Computed values

formula	case	functional	remark	transition-state energy (relative to the separated reactants) [eV]
amorphous SiO2 with 4.1 OH per nm²	reaction [C4H10O3P]* + Ru(PhEt)(Et-chd) → [C4H10O3P]Ru(PhEt)* + Et-chd (Ru(PhEt)(Et-chd) = (1-ethyl-1,4-cyclohexadiene)(ethylbenzene)ruthenium) at a full inhibitor layer of butylphosphonic acid (bound by BuPO3H2 + OH* → PC4H10O3* + H2O; 3.4 per nm²), less one molecule per cell,, 1.45 nm² cell	HSE06-D3(BJ)//r2SCAN+rVV10	not checked against measurements; from a constrained structure, not a true saddle; one patch of a glass that a learned potential made; the constraint may raise the top; the products lie above the transition state; the slab has a lower form	1.48